Computed values

With DFT-PBEsol, we obtain for the (11-20) facet of ordered In0.5Al0.5P0.25As0.75 (space group P3m1, No. 156) (4.1 Å film) a computed band gap Eg of 1.91 eV. With DFT-HSE06, we obtain for the (010) facet of ScPtGa (space group Pnma, No. 62) (8.7 Å film) a computed band gap Eg of 0.00 eV. Calculations on the (10-10) surface of Sc4PdNi2Zn (space group R-3m) (5.2 Å film) with DFT-HSE06 yield a computed band gap Eg of 0.00 eV. Calculations on In2GaB7N10 (space group P1, No. 1) with vdW-DF-cx yield a computed band gap Eg of 2.42 eV. Calculations on Sc2Mn3Zn3Cd (space group Cm) with DFT-HSE06 (remark: doubtful: the cell isn't fully relaxed) yield a computed band gap Eg of 0.00 eV. Calculations on the (100) surface of CuInSn (space group P4/nmm) (11.2 Å film) with N12 yield a computed band gap Eg of 0.00 eV. With DFT-HSE06, we obtain for the (110) surface of ThSi2-type YSi2 (space group I41/amd) (13.8 Å film) a computed band gap Eg of 0.00 eV. In the lab, bulk YSi2 (phase not stated) shows a band gap of 0 eV (metallic, no gap). With PBEsol+D3, we obtain for BaSr2Cu3As3 (space group R32, No. 155) a computed band gap Eg of 0.00 eV. Calculations on Na3Ba3SbBi2 (space group P-62m, No. 189) with vdW-DF-cx yield a computed band gap Eg of 0.71 eV. Calculations on the (100) facet of ordered Cd0.2Hg0.8Se0.4Te0.6 (space group I-4m2, No. 119) (4.5 Å film) with DFT-PBEsol yield a computed band gap Eg of 1.09 eV. With HISS, we obtain for the (010) surface of TlInF3 (space group C2/m) (6.5 Å film) a computed band gap Eg of 3.20 eV. Calculations on the (110) facet of V5Mo (space group C2/m, No. 12) (11.0 Å film) with DFT-HSE06 yield a computed band gap Eg of 0.00 eV. With DFT-HSE06, we obtain for MoWRu5Cu (space group Amm2, No. 38) a computed band gap Eg of 0.00 eV. Calculations on the (010) facet of BiSeI (space group Pnma, No. 62) (8.5 Å film) with DFT-r2SCAN yield a computed band gap Eg of 2.21 eV. As measured, bulk BiSeI (Pnma) has an optical gap of 1.28 eV (optical absorption). With DFT-HSE06, we obtain for the (11-20) facet of BaIr (space group R-3m, No. 166) (6.5 Å film) a computed band gap Eg of 0.00 eV. Calculations on the (110) facet of IrCo2Ga (space group F-43m, No. 216) (6.2 Å film) with DFT-r2SCAN yield a computed band gap Eg of 0.00 eV.